DFT results

Calculations on ordered Hg<sub>0.75</sub>Zn<sub>0.25</sub>Se [Amm2, no. 38] with PBEsol yield a D<sub>calc</sub> of 7.484 g/cm³, an average nearest-neighbor distance of 2.557 Å, an a of 4.243 Å, a lattice parameter b of 8.521 Å, a c lattice constant of 12.07 Å and a mean distance between the selenium site and the 4 closest atoms of 2.610 Å. With HSE06, we obtain for Cs1 Ga1 Te2 [Ama2, no. 40] (remark: doubtful: two programs disagree under PBEsol) a c lattice constant of 8.044 Å. With AM05, we obtain for Co4 Fe3 Ge1 [P4/mmm, no. 123] a net spin moment of 1.74 μB per atom. Calculations on Ge2 Pb1 Se2 Te1 [P3m1, no. 156] with SCAN yield a CBM effective mass of 0.22 m_0. With BEEF-vdW, we obtain for Ca1 Ir1 Pt1 Sn4 Sr1 [Amm2, no. 38] (under biaxial strain of +1% in the (001) plane) an electronic density of states near the Fermi level (within about 0.2 eV) of 0.408 states/eV per atom. Calculations on Bi1 Hg1 Li1 [Cmcm, no. 63] with OFR2 yield a calculated band gap E<sub>g</sub> of 0.00 eV. With HLE16, we obtain for Al3 Au1 In2 Se8 [P-4, no. 81] a strong-absorption onset (α = 10 μm⁻¹) of 3.005 eV, a R at 589 nm of 20.16 %, a refractive index at 589 nm of 2.620, a 589 nm extinction coefficient of 0.144, a refractive index at 193 nm of 2.310 and a 193 nm extinction coefficient of 1.494. With HSEsol, we obtain for BaCu2O2 [I41/amd] a calculated band gap E<sub>g</sub> of 2.57 eV. Calculations on silicon(IV) oxide [P6<sub>3</sub>22, no. 182] (-2.4% axial strain in the [11-20] direction) with TASK yield a strong-absorption onset (α = 10 μm⁻¹) of 10.85 eV, a R at 589 nm of 2.488 %, a refractive index at 589 nm of 1.375, a 589 nm extinction coefficient of 0.000, a refractive index at 193 nm of 1.431 and a 193 nm extinction coefficient of 0.000. Measurements on unstrained SiO2 (quartz) find a refractive index of 1.544 (at 589 nm, uniaxial crystal). With HSE06+D3(BJ), we obtain for Hf3 Se4 Te2 [C2/m, no. 12] (at 1.5 GPa) a calculated E<sub>g</sub> (direct) of 0.718 eV. Calculations on Ta4SnC2As [P-6m2] with PBEsol yield an average volume per atom of 14.7 Å^3/atom. With LDA, we obtain for Co6 Mo1 Ti1 [P-6m2, no. 187] (under biaxial strain of -2% in the (0001) plane) an electronic density of states near the Fermi level (within about 0.2 eV) of 0.929 states/eV per atom. With OFR2, we obtain for Hf1 Mo1 Se6 Zr1 [P312, no. 149] an electronic density of states near the Fermi level (within about 0.2 eV) of 0.414 states/eV per atom, a spin polarization P close to the Fermi level of 88.39 % and a maximum local spin moment of 1.621 μB. With LDA, we obtain for Nb1 Ru3 Ta1 W1 [P4mm, no. 99] an electronic density of states near the Fermi level (within about 0.2 eV) of 0.917 states/eV per atom. With rev-vdW-DF2, we obtain for Cl6 N1 S2 Sb1 [Immm, no. 71] a hole eff. mass (directional harmonic avg.) of 1.276 m_0. With r2SCAN+D3(BJ), we obtain for PSe2 [R-3m] a formation enthalpy of 0.02 eV per atom. With r2SCAN, we obtain for Ir4 Nb5 Pd1 [P4/mmm, no. 123] (-1% axial strain in the [001] direction) an a of 2.861 Å, a c lattice constant of 19.39 Å, a D<sub>calc</sub> of 14.02 g/cm³, an average nearest-neighbor distance of 2.786 Å, a min. Ir–1NN distance of 2.763 Å and a longest Ir–neighbour distance in the first coordination sphere of 2.861 Å. With LDA, we obtain for C1 Ru6 Ti2 [Fm-3m, no. 225] an average volume per atom of 12.8 Å^3/atom. Calculations on Al1 As6 Ga3 In2 [C222, no. 21] (under biaxial strain of +1.5% in the (001) plane) with r2SCAN yield a calculated band gap E<sub>g</sub> of 0.57 eV. With r2SCAN, we obtain for Be1 Mg2 Se1 Te2 [Imm2, no. 44] (under biaxial strain of +2.4% in the (010) plane) a strong-absorption onset (α = 10 μm⁻¹) of 3.948 eV, a R at 589 nm of 18.77 %, a refractive index at 589 nm of 2.529, a 589 nm extinction coefficient of 0.000, a refractive index at 193 nm of 1.937 and a 193 nm extinction coefficient of 2.348. Calculations on AlGaWO6 [P-31c] with PET-OMat-S+D3(BJ) (machine-learned potential) yield an average volume per atom of 10.1 Å^3/atom. Calculations on C6H13ClN2 [Cmc21] (at 1 GPa) with TASK yield a CBM effective mass of 1.41 m_0. Calculations on Br4 Ge1 Pb1 [P2/m, no. 10] with rVV10 yield a formation enthalpy of -1.02 eV per atom. Calculations on Pb6Cd4Se4TeS5 [Pm] (-3% uniaxial strain along [100]) with LC-ωPBE yield a calculated E<sub>g</sub> (direct) of 4.639 eV. With LAK, we obtain for Hf1 O4 Ta1 [P4/nmm, no. 129] (remark: doubtful: it includes the strain energy of another functional's geometry) a formation enthalpy of -3.19 eV per atom. Calculations on Cl1 Eu2 H3 [P-3m1, no. 164] (under biaxial strain of +1.6% in the (0001) plane) with PBEsol+SOC yield a maximum local spin moment of 6.587 μB and a largest absolute orbital contribution to an atom's magnetic moment of 0.113 μB. Calculations on Ti2CoNiGe2 [Pmc21] with PET-OMat-S (machine-learned potential) (remark: without LO-TO splitting) yield a highest Γ-point phonon frequency of 305 cm-1. With HSE06, we obtain for NaCu2LaAs2 [P-3m1] (on the lattice of NaCu2LaP2) a calculated band gap E<sub>g</sub> of 0.00 eV. With r2SCAN+D3(BJ), we obtain for C4Cl4S3 [P-1] (+1.5% biaxial strain in the (001) plane, other dimensions held) a strain energy of 0.681 meV atom⁻¹ and a ⟨σ<sub>∥</sub>⟩ (tension positive) of 0.334 GPa. With vdW-DF-C09, we obtain for Ca1 La1 Zn1 [I4mm, no. 107] (-1.6% axial strain in the [100] direction) an average volume per atom of 28.3 Å^3/atom. With PBEsol, we obtain for Cd1 Cl6 In1 Rb1 [P312, no. 149] a wavenumber of the lowest-lying optical phonon at the Brillouin zone centre (negative if imaginary) of 44.08 cm-1, an orientationally averaged electronic relative permittivity ε<sub>r</sub>,∞ of 2.828, a directionally averaged long-wavelength refractive index of 1.682 and a signed birefringence (n<sub>ε</sub> − n<sub>ω</sub>) of -0.120. With GAM, we obtain for Cu4 Sc1 Zr3 [P4/mmm, no. 123] an electronic density of states near the Fermi level (within about 0.4 eV) of 1.159 states/eV per atom.